| Crystal | Space group | System | Theory | Remark | Result |
|---|---|---|---|---|---|
| Ni2AuSn4 | R-3m | - | r2SCAN | not checked against measurements | Sn s-state weight in the summed PDOS at EF 14 %; Sn p contribution to the projected density of states at the Fermi level 43 % |
| reaction Mo(CH2CHCH2)Cp(CO)2* + O* → Mo(CH2CHCH2)Cp(CO)* + CO2* on Mo(321) precovered with 10.8 O per nm² | - | cell cross-section 1.67 nm^2 | rev-vdW-DF2 | this method missed its lab check on clean surfaces' barriers; an adsorbed state may be short-lived; it may split as it lands; the barrier may be far too high, as the path may not begin at the reactant's lowest pose; the layer rearranges into a higher form than its reference, and a lower one may exist; only an estimate, as no saddle converged | ΔE‡ from the separately adsorbed reactants 2.45 eV |
| zinc-blende ZnS | F-43m | Si on Zn's site | HSE06 | the host's gap may be too narrow | (2+/0) charge transition level above the VBM 2.39 eV; (2+/0) charge transition level below the CBM 0.98 eV |
| amorphous multicomponent oxide with In, Ga and Zn cations in a mole ratio of 4:1:1 | - | Ga atom (bonded to 4 O; 3.99 Å from the defect) at an O vacancy holding two H (charge +2; as one H on metal and a hydroxyl; the missing O was bonded to 4 In; nearest metals In at 2.1 Å, In at 2.3 Å, In at 2.5 Å, In at 2.6 Å and Ga at 3.3 Å) | HSE06 on r²SCAN geometries | such values missed their lab check; a learned potential made the glass | ⁷¹Ga quadrupole coupling C_Q (eQV_zz/h) -7.2 MHz |
| amorphous Al2O3/amorphous InGa3Zn2O8 heterostructure | - | O atom (bonded to 4 Al at 1.87 to 2.25 Å; 2.5 Å into the amorphous Al2O3 from the interface) in a stack | r²SCAN ΔSCF on HSE06 geometries | atoms' shifts narrowly missed their lab check; one small model of the interface | O 1s CLS vs. mean BE inside a-Al2O3 0.96 eV |
| C–SiI3 bond scission in cyclo[C(CH3)(SiI3)CHCHCHCH]* giving (MeCp)* + SiI3* on Si-terminated ZrSi2(021) (lattice axes c < a < b) | - | - | harmonic transition-state theory on optB88-vdW//rev-vdW-DF2 | the same calculation in rev-vdW-DF2 missed its lab check on barriers | log10 of the forward rate coefficient in s⁻¹ at 200 °C 4.3; log10 of the forward rate coefficient in s⁻¹ at 300 °C 6.1; log10 of the forward rate coefficient in s⁻¹ at 400 °C 7.3; 300 °C reverse rate constant per site at unit coverages, log10(k/s⁻¹) -6.7; log10 of the reactive sticking coefficient at 300 °C -2.5 |
| acetic acid on clean Ru(10-10) | - | associative (non-dissociative) adsorption at 1.09 nm⁻² | r²SCAN+rVV10 | - | total Bader charge summed over the adsorbate atoms, net of nuclear charge -0.44 e; work function change upon adsorption -0.42 eV |
| m-HfO2 | - | tin substitutional on hafnium next to a tin substitutional on hafnium (Sn(Hf)–Sn(Hf)), ground-state configuration in each charge state | HSEsol | not checked against measurements | relaxation volume of the defect with charge -2, electron chemical potential at the VBM 19.2 Å^3; relaxation volume of the defect with charge -2, electron chemical potential at the CBM 15.6 Å^3; gradient of formation energy against tensile biaxial strain, (001) plane, charge -2, p-type limit (EF at VBM) -243 meV/%; rate of change of formation energy with axial tensile strain, stress applied along [100] only, charge -2, electron chemical potential at the valence band maximum -199 meV/% |
| α-Al2O3 | R-3c | Ge on Al's site next to Ge on Al's site, in its lowest form at each charge | HSE06 | the pair may not be bound; not checked against measurements | relaxation volume of the defect with charge +2, electron chemical potential at the VBM 4.0 Å^3; relaxation volume of the defect with charge +2, electron chemical potential at the CBM 20.5 Å^3; gradient of formation energy against tensile biaxial strain, (001) plane, charge +2, p-type limit (EF at VBM) 60 meV/%; strain derivative of the defect formation energy for uniaxial stress along [100] (tensile strain positive), charge state +2, EF at the VBM, minimum over defect orientations 20 meV/%; max. dE_f/dε over orientations (uniaxial stress ∥ [100], tensile ε > 0, q = +2, EF = E_VBM) 21 meV/% |
| a shorted capacitor of polar (Pca21) Hf0.5Zr0.5O2 (001) on Ti-ended TiN(111) and under W(110) | - | 8 cation planes thick, ordered alloy, rock-salt TiN and bcc W strained to fit the film, abrupt single-domain model, polarization counted from cubic fluorite, polarized away from the top interface | HSE06 band edges on the r²SCAN+rVV10 line-up | this method missed its lab check; the film became distorted at an interface | φBn at the interface where P points from the film into the electrode 0.82 eV |
| aqueous-phase reaction of H2O2 with the scandium silicate model cluster Sc(OH)2(H2O)–OSi(OH)3 that breaks the Sc–O bond but preserves the O–O bond | - | with 3 extra explicit water molecules and 1 M etchant, route where the new group first attaches to the metal | PBE0-D3(BJ)/SMD//B3LYP-D4 | this method missed its lab check; the change with temperature is unreliable; the metal has fewer neighbors than in many solids, so may react far more easily than its film; the metal may hold too few waters; ωB97M-V's barriers on metals are below measured ones; forms with a further bridge, which can be much lower, were left out | log10 of the pseudo-first-order Eyring rate constant per bond in s⁻¹ at 80 °C and 1 mol/L etchant 6.3 |
| GeO2 glass | - | one HF molecule, at one cell's bottleneck, in a ring of 9 Ge and 9 O atoms, centred 2.08 Å from the nearest atom of the undisturbed glass, closest contact H to O 2.19 Å | r²SCAN+rVV10 | a learned potential made the glass | diffusion jump length λ 2.2 Å; maximum displacement of any glass atom between the initial and final states of the hop 0.6 Å; ETS − E(shallower site) for that single hop at coarser settings 0.20 eV; Em of that single hop from its lower-energy site (coarser settings) 0.21 eV |
| zinc-blende CdTe | F-43m | Pb on Cd's site, charge 0, atom: Cd with 4 Te at 2.83 to 2.84 Å, 4.7 Å from the defect | HSE06 ΔSCF on r²SCAN geometries | such values missed their lab check, which had only other elements | EB(Cd 3d) − EB(Cd 3d, perfect crystal) 0.00 eV |
| gaseous SiCl2(py) | - | name: dichloro(pyridine)silicon | binary-encounter-Bethe (BEB) theory on G0W0 levels//ωB97X-D3(BJ) | not checked against measurements | Maxwellian-averaged ionization rate coefficient at an electron temperature of 2 eV 9.7e-16 m³/s; Maxwellian-averaged ionization rate coefficient at an electron temperature of 3 eV 6.6e-15 m³/s; Maxwellian-averaged ionization rate coefficient at an electron temperature of 5 eV 3.8e-14 m³/s; Maxwellian-averaged ionization rate coefficient at an electron temperature of 10 eV 1.8e-13 m³/s |
| low-density non-crystalline InGaZnO4 (mass density 5.24 g/cm³) | - | O atom (neighbours Zn at 1.99 Å (which has 4 O), Zn at 2.08 Å (4 O), In at 2.10 Å (5 O), In at 2.19 Å (6 O)), defect-free, melt-quenched sample 6, broadened by 1 eV, energy scale aligned to the experimental peak of ZnO | r²SCAN with half a core hole | not checked against measurements; a learned potential made the glass | cross section at the 1st of 2 maxima in the O K-edge NEXAFS spectrum 1.27 Mb; maximum cross-section σ_max of O K-edge absorption peak 2 of 2 0.84 Mb |
| MgZnO2 | Pmc21 | interstitial Cu, an ordered alloy | HSE06 + a hydrogenic model with r²SCAN's band mass | a lower state may be missing; less sure for a partly filled d or f shell; the host's gap may be too narrow; this method missed its lab check | (1+/0) charge transition level above the VBM 3.78 eV; (1+/0) charge transition level below the CBM 0.08 eV |
| ZrO2:(V,N) in the polar Pca2₁ phase, 3.12% cation-site V and 1.56% anion-site N | - | zero external stress, one special quasi-random Zr31VO63N cell, domain-wall-free switching with interchange of the spacer and polar layers | LDA | the same calculation in r2SCAN+rVV10 missed its lab check; real films switch at far lower fields | intrinsic switching field from the maximum slope of the energy path, forward 9.7 MV/cm; intrinsic coercive field from max. dE/dP along the path, backward switching 8.3 MV/cm |
| Sr-substituted m-phase HfO2 (P21/c) with a Sr cation fraction of 6.25% and a compensating O-vacancy fraction of 3.12% | - | epitaxially strained to the (111) plane of the polar phase at 0% biaxial strain, in its own lowest-energy orientation, single Hf30Sr2O62 SQS | HSE06 on r²SCAN+rVV10 geometries | not checked against measurements; the monoclinic phase is strongly distorted | highest occupied state relative to that of the polar Pca2_1 film (anion alignment) 0.02 eV; anion-aligned conduction band edge, with the polar Pca21 film's conduction band edge as zero 0.05 eV |
| amorphous SiO2 surface model (OH coverage = 4.1 nm⁻²) | - | band of the torsion of OH bonded to Hf (one mode per cell) at the reacting site before the step O-H* + O-Hf(OH)3* → (O)2Hf(OH)2* + H2O (earlier: HfCl4 binds at O-H and loses Cl as HCl, then H2O replaces the grafted group's Cl with OH, releasing HCl (three times)), supercell cross-section 1.5 nm² | PBEsol | such values missed their lab check in r2SCAN+rVV10; one small patch, and a learned potential made the glass; less sure, as it couples to atoms that were held | ν̃_harm 518 1/cm |
| amorphous multicomponent oxide with In, Ga and Zn cations in a mole ratio of 10:1:1 | - | 12 non-hydroxyl O atoms (those within 4 Å of the defect) at interstitial H (charge +1; as a hydroxyl; nearest metals In at 2.5 Å, In at 2.6 Å, In at 2.6 Å, In at 2.7 Å and In at 3.2 Å) | r2SCAN | not checked against measurements; a learned potential made the glass; without the cell's charged background, about 0.2 eV higher per unit of positive charge | average initial-state O 1s core-level binding energy shift relative to the same atoms in the defect-free structure 0.15 eV |
| clean (10-10)-oriented GaN surface | - | Si atom (in Cl3Si; bonded to 3 Cl, and to N of the surface) of reacted SiCl4 (split into Cl3Si (on Ga and N) and Cl (on Ga)), at a coverage of 1.01/nm² | r²SCAN ΔSCF on r²SCAN+rVV10 geometries | not checked against measurements; other products may be lower | ΔEB(Si 2p3/2) relative to Si bound to 4 Cl in SiCl4(g) -1.94 eV; initial-state component of the Si 2p3/2 binding energy shift with respect to Si coordinated by 4 Cl atoms in gaseous SiCl4 -0.45 eV; final-state component ΔE_final of the Si 2p3/2 shift from Si bonded to 4 Cl in SiCl4 gas -1.49 eV |
| second intermediate in the aqueous cleavage of the Si-Si bond of SiF3-Si(SiH3)(GeH3)2 (a cluster model of SiGe) by OH⁻ | - | 3 further explicit waters, etchant at 1 mol/L, associative path; at this point: with the bond broken and a new group on the center | ωB97M-V/SMD//B3LYP-D4 | - | IAO charge on the central Si atom 2.12 e; intrinsic atomic orbital (IAO) charge of the departing silicon -0.43 e; Wiberg bond index of the newly formed Si–O bond 0.87 |
| the gas-phase dissociation SnMe3(NiPr2)⁺ → SnMe3 + NiPr2⁺ (rearranged) | - | - | ωB97M-V//ωB97X-D3(BJ) | not checked against measurements | E_diss at 0 K 0.51 eV |
| AlN | - | oxygen substitutional on nitrogen next to a titanium substitutional on aluminum (O(N)–Ti(Al)), charge -1, spin 3/2, about C1 symmetry, nucleus: Al with 3 N at 1.90 to 1.95 Å and 1 O at 1.91 Å, 2.85 Å from the atom with the most spin | DD-PBE0 on HSE06 geometries | the isotropic part lacks core polarization | ²⁷Al isotropic hyperfine coupling constant 42.8 MHz; ²⁷Al dipolar hyperfine coupling b (A∥ = a_iso + 2b) 5.66 MHz |